Ba<sub>2</sub>TlSbO<sub>6</sub> in I4/m, no. 87, at 12 GPa
functional: mBEEF
average volume per atom: 13.9 Å³ per atom

MgSnPAs in Cc, no. 9
functional: B3PW91
average volume per atom: 26.4 Å³ per atom